Computed values

compound; space group; case; method; remark; ordinary Hall coefficient R0 at 295 K in a weak field parallel to a (negative for electron-like carriers) [×10⁻¹⁰ m³/C]; RH (ordinary, B → 0, B ∥ c, T = 295 K, negative if electron-like) [×10⁻¹⁰ m³/C]; orientation-averaged normal Hall coefficient at 295 K (low field, negative for n-type conduction) [×10⁻¹⁰ m³/C]
La2RhSi3; P6/mmm; r2SCAN structure; r2SCAN + Boltzmann transport with a constant mean free path; "this method missed its lab check; the bands' parts of the mean Hall coefficient nearly cancel, so unequal scattering could change even its sign"; -2.21; 22.3; 5.96